Task: estimate the ωB97M-V/SMD//B3LYP-D4 result for the aqueous cleavage of the Si-Si bond of Si(SiH3)2F-SiH3 (a cluster model of silicon) by acid hydrolysis with H3O⁺ (3 further explicit waters, etchant at 1 mol/L, associative path) (remark: this method missed its lab check; the change with temperature is unreliable; probably too high, as the hydronium must stay beside the bond).
Answer: activation free energy at 80 °C (largest rise from the reactants or any earlier minimum) 178.4 kJ/mol, log10 of the pseudo-first-order Eyring rate constant per bond in s⁻¹ at 80 °C and 1 mol/L etchant -13.5, activation free energy at 160 °C (largest rise from the reactants or any earlier minimum) 195.7 kJ/mol and log10 of the pseudo-first-order Eyring rate constant per bond in s⁻¹ at 160 °C and 1 mol/L etchant -10.6

Q: What does ωB97M-V/SMD//B3LYP-D4 give for the aqueous cleavage of the Si-H bond of Si(SiH3)(OH)2-H (a cluster model of silicon) by F⁻ with NH4⁺ (3 further explicit waters, etchant at 1 mol/L, its parts already together, associative path) (remark: this method missed its lab check; the change with temperature is unreliable)?
A: The activation free energy at 80 °C (largest rise from the reactants or any earlier minimum) is 74.3 kJ/mol and the log10 of the per-bond transition state theory rate in s⁻¹ at 80 °C with 1 M preformed etchant complex is 1.9.